Computed values

Formula & Space group & Case & Method & Magnetic moment of Be (in the lowest state) [μB] & Relaxation volume (in the lowest state) [Å³] & Shortest Be-Al distance (in the lowest state) [Å] & Shortest Be-Ta distance (in the lowest state) [Å] \\
\hline
Ta2AlC & No. 194 & migration of the beryllium interstitial & DFT-r2SCAN & 0 & 4.1 & 2.19 & 2.76 \\